First-principles data

According to r2SCAN meta-GGA, a neutral strontium-on-zinc antisite (Sr_Zn) (4-fold site) in Ge4SnSr2Zn3 [P-4m2, no. 115] (30-atom cell, from the pure elements) has a formation energy E_f of 0.14 eV. At the GGA-PBEsol level, a neutral lithium-on-tungsten antisite (Li_W) in FrLiO4W [I-4, no. 82] (28-atom cell) shows a computed widest gap in the density of states around EF of 2.238 eV and a computed energy gap between occupied and unoccupied states of 0.342 eV.